Computed values

Zr3Ti3GaBiSb (space group P-6, no. 174) / WC / calculated bandgap: 0.00 eV
TaMoS3Te (space group P2/m, no. 10), 2D sheet, 1 layer / r2SCAN+SOC / calculated bandgap: 0.00 eV
WMoSTe3 (space group Pm, no. 6) / DSH / calculated bandgap: 1.20 eV
MgCd4S3Se2 (space group R3m, no. 160) / MS0 / calculated bandgap: 1.28 eV
Pt4In, thin (100)-oriented layer, about 9 Å thick ({310} on the underlying cubic axes), with Ni for the outermost Pt / DFT-HSE06 / calculated bandgap: 0.00 eV
HfTi7N4 (space group Imm2, no. 44), (010) surface plane, 3.5 Å film / DFT-HSE06 / calculated bandgap: 0.00 eV
Ag3Cu (space group P-6m2, no. 187), (11-20) surface plane, 8.4 Å film / DFT-r2SCAN / calculated bandgap: 0.00 eV
FeCo4Ni4 (space group I4/mmm, no. 139) / OFR2 / calculated bandgap: 0.00 eV
potassium trifluoroargentate(II) (space group Pnma, no. 62), (100) surface plane, 12.3 Å film / DFT-HSE06 / calculated bandgap: 0.00 eV
SrMgPdGe2 (space group I-4m2, no. 119), (100) surface plane, 8.6 Å film / SCAN+rVV10 / calculated bandgap: 0.00 eV
Ti10B3C3Si4 (space group P2/m, no. 10) / DFT (LDA) / calculated bandgap: 0.00 eV
PdAuSnSb (space group P3m1, no. 156) / DFT-HSE06 / calculated bandgap: 0.00 eV
InAl3PAs3 (space group R3m, no. 160), (11-20) surface plane, 4.1 Å film / DFT-HSE06 / calculated bandgap: 2.63 eV
Y2Hf2N3 (space group C2/m, no. 12), (010) surface plane, 6.7 Å film / HISS / calculated bandgap: 0.00 eV
Ta5Mo4Co, thin (110)-oriented layer, about 9 Å thick / DFT-r2SCAN / calculated bandgap: 0.00 eV
Sc2ZrGa2, thin (101)-oriented layer, about 12 Å thick (on the ordered crystal's own axes), with Al for the outermost Ga / DFT-HSE06 / calculated bandgap: 0.00 eV